First-principles data

According to PBEsol on rescaled r²SCAN geometries, a freestanding [111]-oriented nanowire, 1.73 nm in diameter, of Nb in Im-3m (periodic cell containing 37 atoms) (remark: functionals differ widely on its moments; its moments gain little, and may vanish with more k-points) has a density of states at the Fermi level of 1.20 states/(eV atom).

At the DFT (r2SCAN) level, a free-standing (111) slab, 1.18 nm thick, of Al3Sc in Pm-3m (slab of 5 atomic layers, ordered N adlayer (3.5 atoms/nm²) on the top surface) shows a density of states at the Fermi energy per conductor atom of 0.348 states/(eV atom).

According to DFT (r2SCAN), a free-standing 0.57 nm diameter [111] nanowire of IrAl in Pm-3m (10 atoms per repeat, as Al5Ir5) has a broadened density of states at the Fermi level (EF in the band gap) of 0.324 states/(eV atom).

At the r²SCAN on PBEsol geometries level, nitrogen atoms inserted at random interstitial positions in Ti in P6_3/mmc (defect-to-lattice-site ratio 6.2:100) shows a density of states at the Fermi level of 0.68 states/(eV atom).

According to r²SCAN on rescaled PBEsol geometries, a free-standing (110) slab, 1.8 nm thick, of Pt in Fm-3m (13 ML thick) has a density of states at the Fermi level of 1.99 states/(eV atom).

At the DFT-PBEsol level, randomly distributed Ru vacancies in Ru2Al3 in I4/mmm (concentration 15% on the ruthenium sublattice, 6.0 per 100 sites overall) shows a density of states at the Fermi level of 0.33 states/(eV atom).

According to RPBE on rescaled r²SCAN geometries, a free-standing 0.7 nm thick (10-10) film of Ru in P63/mmc (6 atomic layers, both faces Ru-terminated and cut 0.78 Å above the next layer, with 8.7 Cl atoms/nm² adsorbed in an ordered layer on the top face) (remark: functionals differ widely on its moments) has a density of states at the Fermi energy per conductor atom of 1.51 states/(eV atom).

According to LDA on PBEsol geometries, randomly distributed Zr vacancies in Al3Zr in I4/mmm (D0_23 structure, 5.8 defects per 100 lattice sites, i.e. 23% of the Zr sublattice) has a density of states at the Fermi level of 0.34 states/(eV atom).

At the DFT-PBEsol level, amorphous Al3Hf (melt-quenched) (remark: a learned potential made the glass) shows a density of states at the Fermi level of 0.47 states/(eV atom) and an energy above the I4/mmm crystal of 0.229 eV/atom.

According to DFT (r2SCAN), a free-standing (100) slab, 0.71 nm thick, of CoSi2 in Fm-3m (5 atomic planes, Si termination on each side, ordered F adsorption on the top surface at 7.1 atoms nm⁻²) has a density of states at the Fermi energy per conductor atom of 0.405 states/(eV atom).

At the LDA on PBEsol geometries level, randomly placed Ti vacancies in TiSi2 in Cmcm (6.1 per 100 lattice sites, or 18% of the Ti sites) shows a density of states at the Fermi level of 0.33 states/(eV atom).

According to PBEsol on rescaled r²SCAN geometries, a free-standing 1.75 nm thick (0001) film of MoP in P-6m2 (11 atomic layers, both faces Mo-terminated, with 5.5 N atoms/nm² adsorbed in an ordered layer on the top face) has a density of states at the Fermi energy per conductor atom of 0.552 states/(eV atom).